Simulation summary

We ran r2SCAN+D3(BJ) on Cd2Al7GeAs8S2 in Pm (close pair) (remark: doubtful: a label or description may not fit the structure that was computed) and found that its binding energy E_b of the defect pair (negative for attraction) is -0.142 eV. We ran TPSS on Al7GeC4O4 in Cm (close pair) (remark: doubtful: it includes the strain energy of another functional's geometry) and found that its binding energy E_b of the defect pair (negative for attraction) is -0.525 eV. We ran PBEsol0 on YSb7 in Cm (middle pair) (remark: doubtful: it includes the strain energy of another functional's geometry) and found that its binding energy E_b of the defect pair (negative for attraction) is -0.432 eV. When Sr2Cu7AgAs4 in Pm (middle pair) is calculated with SevenNet-l3i5 (machine-learned potential), the binding energy E_b of the defect pair (negative for attraction) is -0.072 eV.